MS2 predicts that Sc4PAsBi2 (P2/m) (at 1.5 gigapascals) has a theoretical bandgap of 0.00 eV.
DD-RSH-CAM gives PbZrO3 (P2_1/m) a theoretical bandgap of 4.42 eV.
DFT-HSE06 gives Rh3Al (I4/mmm) a theoretical bandgap of 0.00 eV.
PBE0-1/3 predicts that CdGa2GeAs4 (I-42m) (constrained to the CdGa2SnAs4 lattice) has a theoretical bandgap of 1.53 eV.